{"formula": "ZnO", "case": "Zn-site vanadium, charge +2, spin 1/2, about Cs symmetry, nucleus: Zn with 4 O at 1.93 to 2.09 Å, 3.31 Å from the atom with the most spin, mean of 2 alike", "xc": "DD-PBE0 on HSE06 geometries", "zinc-67 nuclear quadrupole coupling constant (NQCC) [MHz]": 22.4, "net spin within the atom's Voronoi cell [electrons]": 0.003}
{"formula": "InGaZnO4", "sg": "P2/m", "case": "Zn–Zn complex (ZnGa–ZnGa), Ga and Zn ordered in rows, charge -1, spin 1/2, about Cs symmetry, nucleus: Zn with 4 O at 1.96 to 2.00 Å, 2.0 Å from the atom with the most spin", "xc": "DD-PBE0 on HSE06 geometries", "zinc-67 nuclear quadrupole coupling constant (NQCC) [MHz]": 10.6, "net spin within the atom's Voronoi cell [electrons]": 0.002}